Compound  Space group  Case  Theory  Remark  Result
HfZrO₄  Pc  Ti_Hf–Hᵢ complex, polar orthorhombic phase, alternating Hf/Zr (001) layers, charge state +1  r²SCAN  such values missed their lab check  O 1s EB(defective) − EB(pristine) in the initial-state picture for an atom 1.2 Å from the defect centre 1.72 eV; O 1s EB(defective) − EB(pristine) in the initial-state picture for an atom 1.7 Å from the defect centre 0.28 eV; O 1s EB(defective) − EB(pristine) in the initial-state picture for an atom 1.9 Å from the defect centre 0.24 eV; oxygen 1s initial-state core-level shift (CLS) in binding energy with respect to the pristine crystal, for the one atom with the lower value among 2 inequivalent types 2.7 Å from the center of the defect 0.14 eV; initial-state O 1s core-level shift (CLS, binding-energy scale) from pristine bulk for one atom in the shell 2.7 Å from the defect center, higher in value of the shell's 2 site classes 0.35 eV; O 1s EB(defective) − EB(pristine) in the initial-state picture for an atom 2.8 Å from the defect centre 0.42 eV
monoclinic HfO2  P21/c  C on O's site next to Sr on Hf's site, charge +2, on the O site with 3 Hf at 2.04 to 2.14 Å  r²SCAN  such values missed their lab check  initial-state O 1s core-level shift (CLS, binding-energy scale) from pristine bulk for one atom in the shell 3.3 Å from the defect center, higher in value of the shell's 2 site classes 0.79 eV; oxygen 1s initial-state core-level shift (CLS) in binding energy with respect to the pristine crystal, for the one atom with the lower value among 2 inequivalent types 3.4 Å from the center of the defect 0.96 eV; initial-state O 1s core-level shift (CLS, binding-energy scale) from pristine bulk for one atom in the shell 3.4 Å from the defect center, higher in value of the shell's 2 site classes 2.88 eV; O 1s EB(defective) − EB(pristine) in the initial-state picture for an atom 3.6 Å from the defect centre 0.84 eV; oxygen 1s initial-state core-level shift (CLS) in binding energy with respect to the pristine crystal, for the one atom with the lower value among 2 inequivalent types 4.0 Å from the center of the defect 0.17 eV; initial-state O 1s core-level shift (CLS, binding-energy scale) from pristine bulk for one atom in the shell 4.0 Å from the defect center, higher in value of the shell's 2 site classes 0.28 eV